DFT results

At the DFT-HSE06 level, Ag_{i} in melt-quenched amorphous In40O60 (remark: this method missed its lab check; a learned potential made the glass; only 2 of 6 sites gave a value) shows a standard deviation over sites of the vertical level above valence band (charge +3 to +2) of 0.28 eV.
According to DFT-HSE06, F_{N} in melt-quenched amorphous Si40N40O20 (remark: this method missed its lab check in oxides; a learned potential made the glass) has a standard deviation over sites of the vertical level above valence band (charge +1 to 0) of 0.46 eV.